| Formula | Space group | Case | Method | Remark | Result |
|---|---|---|---|---|---|
| La2Y2N3F3 | Pm | Sr substituting for La (next to 4 F and 3 N), 25% Sr | DFT (LDA) | doubtful | total spin magnetic moment of the cell 0.001 μ_B; largest single-site spin moment (m_max) 0.000 μ_B |
| SnPbGe6Te8 | Cm | - | PET-OMat-S (machine-learned potential) | - | speed of sound (shear waves, polycrystal) 1.696 km s⁻¹; Debye temperature from elastic constants 180.6 K |